When Ni2NbSn (Fm-3m) (relaxed using the r2SCAN functional) is calculated with DFT-PBEsol (remark: the lattice has imaginary phonons at 295 K in one or more functionals), the ballistic conductance per area (across the (001) plane) is 0.658 ×10¹⁵ S/m², the ballistic conductance per area (across the (110) plane) is 0.673 ×10¹⁵ S/m² and the ballistic conductance per area (across the (111) plane) is 0.700 ×10¹⁵ S/m².
When SnNbS2 (P6_3/mmc) (relaxed using the r2SCAN functional) is calculated with hybrid DFT (HSE06), the ballistic conductance per area (across the (0001) plane) is 0.0895 ×10¹⁵ S/m², the ballistic conductance per area (across the (10-10) plane) is 0.354 ×10¹⁵ S/m², the ballistic conductance per area (across the (11-20) plane) is 0.335 ×10¹⁵ S/m² and the ballistic conductance per area (across the (10-11) plane) is 0.353 ×10¹⁵ S/m².
When Li2PdAl (F-43m) (r2SCAN structure) is calculated with DFT-PBEsol, the ballistic conductance per area (across the (001) plane) is 0.936 ×10¹⁵ S/m², the ballistic conductance per area (across the (110) plane) is 0.886 ×10¹⁵ S/m² and the ballistic conductance per area (across the (111) plane) is 0.903 ×10¹⁵ S/m².
When TiNiAs (Pnma) (r²SCAN geometry, b < a < c setting) is calculated with LAK, the ballistic conductance per area (across the (111) plane) is 0.333 ×10¹⁵ S/m².